Eu on top of InP(110); r2SCAN with HSE06 band edges (remark: this method failed a lab check: a barrier's change between two contacts on one III–V crystal; this method failed a lab check: a barrier's change between two nitrides or other such compounds on Si or Ge); Schottky barrier to the conduction band: 0.31 eV; Schottky barrier to the valence band: 1.03 eV
Al0.3125In0.6875Sb/InSb heterostructure, (001) orientation, at the in-plane lattice constant of Al0.3125In0.6875Sb; HSE06 + spin-orbit coupling; CBM of InSb relative to Al0.3125In0.6875Sb: -0.331 eV; VBM of Al0.3125In0.6875Sb relative to InSb: -0.196 eV; theoretical E_g(Al0.3125In0.6875Sb): 0.634 eV; theoretical E_g(InSb): 0.107 eV